When Sc2RuGe (space group P4/mmm) is calculated with r2SCAN, the average net Bader charge per Sc atom is 1.49 e, the average net Bader charge per Ru atom is -1.69 e and the average net Bader charge per Ge atom is -1.30 e.
We ran r²SCAN+rVV10 on Cd₂Ge₂As₃P (space group C2) and found that its average net Bader charge per Cd atom is 0.57 e, its average net Bader charge per Ge atom is 0.60 e, its average net Bader charge per As atom is -0.55 e and its average net Bader charge per P atom is -0.70 e.